First-principles data

rev-vdW-DF2 predicts that TaW3 (space group Cmmm) has a density of electronic states g(E) within roughly 0.2 eV on either side of the Fermi level of 0.389 states/eV per atom and a Fermi velocity averaged over the Fermi surface of 7.432 10⁵ m/s.